Ag<sub>2</sub>UO<sub>4</sub> (No. 139); SevenNet-0 (machine-learned potential) (remark: without LO-TO splitting); highest zone-center phonon frequency: 687 cm-1
Ta<sub>3</sub>Ir<sub>4</sub>Ti (No. 123); MACE-MPA-0 (machine-learned potential) (remark: without LO-TO splitting); highest zone-center phonon frequency: 248 cm-1